DFT results

harmonic transition-state theory on r2SCAN+rVV10//rev-vdW-DF2 run on chain-C6(ad) → 2 CCC(ad) on the Al termination of Al3Ta(110), chain-C6: a chain of bare carbon atoms (remark: the same calculation in rev-vdW-DF2 missed its lab check on barriers) finished: log10(k_1/s⁻¹), forward step, T = 200 °C = 1.6, log10(k_1/s⁻¹), forward step, T = 300 °C = 3.6, log10(k_1/s⁻¹), forward step, T = 400 °C = 5.0, log10(k_rev/s⁻¹) at 300 °C, per site at unit coverages = -18.0
r2SCAN + a Boltzmann size-effect model run on CuAu-type MgIn, monocrystalline with (111) top facet, current flow along [1-10], zero surface specularity (remark: not checked against measurements; its bulk resistivity comes from a calculation that missed its lab check) finished: square-wire resistivity at 295 K and 5 nm linewidth = 25.6 uOhm cm, square-wire resistivity at 295 K and 10 nm linewidth = 15.0 uOhm cm, square-wire resistivity at 295 K and 20 nm linewidth = 9.75 uOhm cm
r2SCAN+rVV10 run on α-cristobalite SiO2(101) surface with a single-silanol density of 4.9 nm⁻², reaction O-Zr(NMe2)3* + NH3 → O-Zr(NH2)(NMe2)2* + HNMe2 (co-reactant's ligand exchange; following O-H* + Zr(NMe2)4 → O-Zr(NMe2)3* + HNMe2; the grafted Zr is bonded to one O and one OH of the surface), in-plane supercell area 1.63 nm² (remark: other bonds change too) finished: ZPE correction to the reaction energy, separated reactants → separated products = 0.14 eV
DD-PBE0 on r2SCAN+rVV10 geometries run on RP-structured Sr4Ti3O10, (001) film clamped to the lattice of SrMoO3, space group Aea2 (remark: not checked against measurements; its symmetry isn't settled) finished: theoretical bandgap = 3.65 eV
RPBE run on Ni-doped Σ11 (113)[1-10] symmetric tilt grain boundary in fcc Cu, 1 solute atom per 0.85 nm² (remark: only its sign in r2SCAN was checked against measurements) finished: effect of solute on work of separation, per solute atom, Rice-Wang (positive = cohesion-enhancing, negative = embrittling), ground-state solute site on either fracture surface = -0.03 eV
r2SCAN meta-GGA run on indium zinc oxide (amorphous, 1 In per 3 Zn), Zn atom (bonded to 4 O at 1.93 to 2.05 Å), defect-free quenched configuration #4 (remark: such values missed their lab check; a learned potential made the glass) finished: ⁶⁷Zn NMR quadrupolar coupling parameter C_Q = -17.9 MHz, quadrupolar asymmetry parameter η_Q = 0.83
ωB97M-V/C-PCM//B3LYP-D4 run on Y-O bond breaking by HCl(aq) in Y2O3 modeled as an YCl2(H2O)-OY(OH)2(H2O) cluster, reactants plus 3 explicit H2O, preformed etchant complex conc. 1 M, incoming group attaches to the metal first (remark: this method missed its lab check; the change with temperature is unreliable; the metal has fewer neighbors than in many solids, so may react far more easily than its film; the metal may hold too few waters; ωB97M-V's barriers on metals are below measured ones; forms with a further bridge, which can be much lower, were left out) finished: decadic logarithm of the Eyring–Polanyi rate per bond in s⁻¹ at 80 °C with the pre-formed etchant complex at 1 mol dm⁻³ = -3.6
transition-state theory on HSE06-D3(BJ)//r2SCAN+rVV10 run on wurtzite CoO(0001) with 5.7 bridging OH per nm² (a model of native cobalt oxide), reaction HfCp(OMe)3 → Hf(C5H5)(OMe)2* + OMe* (HfCp(OMe)3 = (cyclopentadienyl)trimethoxohafnium), 1.40 nm² surface unit cell, gas-phase pressure of 10 Pa (remark: r2SCAN+rVV10 missed its lab check on sticking probabilities; includes a rearrangement of the surface; other bonds change too; the product can fall back, so it assumes a further step that takes 1 s; the saddle may be that of another motion; with estimated vibrations) finished: lg(r_net / s⁻¹) per site, competing pathways excluded, T = 150 °C = 1.7, lg(r_net / s⁻¹) per site, competing pathways excluded, T = 250 °C = 0.5, lg(r_net / s⁻¹) per site, competing pathways excluded, T = 350 °C = -2.6, lg(r_net / s⁻¹) per site, competing pathways excluded, T = 450 °C = -4.9
r2SCAN meta-GGA run on NiSi2 (Fm-3m, No. 225), freestanding 0.62 nm thick membrane with (111) surface orientation, made, 6 atomic layers, Si termination top and bottom, bulk-truncated d_12(Si–Ni) = 0.78 Å, ordered F adatoms (8 nm⁻²) on the top face only finished: adsorption height of F relative to the highest film atom = 1.60 Å, shortest F(ads)–Si interatomic distance = 1.60 Å
ωB97M-V/SMD//B3LYP-D4 run on the aqueous cleavage of the Si-O bond of Si(OSi(OH)3)2(OH)-OSi(OH)3 (a cluster model of SiO2) by F⁻, 3 further explicit waters, etchant at 1 mol/L, associative path (remark: this method missed its lab check) finished: E_elec(RC) rel. to isolated reactants = -90.6 kJ/mol, TS1 electronic energy relative to the free reactants (Si-F bond forms) = -65.1 kJ/mol, electronic energy ΔE of the addition intermediate referenced to the free reactants = -77.4 kJ/mol, electronic energy of TS2 (Si-O bond cleavage) relative to the separated reactants = -44.9 kJ/mol, electronic energy of the product complex relative to the isolated reactants = -65.8 kJ/mol
DD-PBE0 on HSE06 geometries run on wurtzite AlN (P63mc), Al on N's site, charge -1, spin 1/2, about Cs symmetry, nucleus: N with 4 Al at 1.85 to 1.93 Å, 3.33 Å from the atom with the most spin, mean of 2 alike finished: ¹⁴N isotropic hyperfine coupling constant = 3.48 MHz, ¹⁴N anisotropic hyperfine constant b (A∥ = a + 2b) = 0.85 MHz, site spin magnetisation (Voronoi-cell integration) = 0.014 electrons
r2SCAN+rVV10 run on clean GaAs(110), reaction Sn (adatom) + Ga (top layer) → Sn (top layer) + Ga (adatom) (an adatom's exchange into the top layer), 1.35 nm² cell (remark: not checked against measurements) finished: energy of the products relative to the reactants = 0.04 eV
ωB97M-V//ωB97X-D3(BJ) run on gas-phase reaction e + HfCl3(O2CH) → HfCl3 + O2CH⁺ + 2e with rearrangement of the cation (remark: not checked against measurements) finished: thermochemical threshold at 0 K = 13.13 eV
r2SCAN meta-GGA run on CeO2 (Fm-3m, No. 225), C1 (fluorite) structure, fully relaxed tensile deformation in the [111] direction finished: min. Ce-O distance at max. stress (neighbors defined at zero strain) = 2.31 Å, d_max(Ce–O) at peak stress over pairs that are neighbors at zero strain = 2.74 Å, shortest O–O bond length at peak stress among bonds present in the unstrained crystal = 2.76 Å, max. O-O interatomic distance at max. stress (zero-strain neighbor list) = 2.84 Å
r2SCAN meta-GGA run on Ti2AlC (P63/mmc), B migration by the interstitial mechanism (remark: not checked against measurements) finished: activation barrier for 3D migration neglecting zero-point vibrational energy = 3.07 eV, migration energy for three-dimensional diffusion including zero-point energy = 3.09 eV
a collision-limit estimate on PBE0-D3(BJ) run on gas-phase reaction SeMe(NiPr2) → SeMe + NiPr2 (remark: not checked against measurements) finished: log10 of an upper bound on the high-pressure rate constant in s⁻¹ at 200 °C = -1.3, log10 of an upper bound on the high-pressure rate constant in s⁻¹ at 300 °C = 2.3, log10 of an upper bound on the high-pressure rate constant in s⁻¹ at 400 °C = 4.8